DFT results

compound  space group  functional  ΔHf [eV atom⁻¹]
TiReS4  P-6m2  PBE+D3(BJ)  -0.86
Mg1 Pb2 S3  P-3m1, #164  PET-MAD-S 1.6 (machine-learned potential)  -0.99